DFT results

| Compound | Symmetry | Case | Method | Remark | Structural relaxation energy of the q = +1 state from the atomic positions of the q = 0 state [eV] | Electron–phonon coupling strength (Huang–Rhys factor) in charge state +1, from the geometry of charge state 0 | Effective phonon energy ħΩ in charge state +1, along the +1/0 configuration coordinate [meV] | Structural relaxation energy of the q = 0 state from the atomic positions of the q = +1 state [eV] | Electron–phonon coupling strength (Huang–Rhys factor) in charge state 0, from the geometry of charge state +1 | Effective phonon energy ħΩ in charge state 0, along the +1/0 configuration coordinate [meV] |
|---|---|---|---|---|---|---|---|---|---|---|
| rutile O2Sn | #136 | Tc_{Sn}, net spin 2 μB at charge +1 and 3 μB at charge 0 | hybrid DFT (HSE06) | such values missed their lab check | 0.83 | 14 | 54 | 0.89 | 15 | 54 |